| crystal | space group | theory | density [g/cm³] | energy above competing phases [meV/atom] | cohesive energy [eV/atom] | states at Fermi level [per eV per atom] |
|---|---|---|---|---|---|---|
| ScZr₂Ni₂ | C2/m | DFT (r2SCAN) | 6.37 | 43 | 5.30 | 0.77 |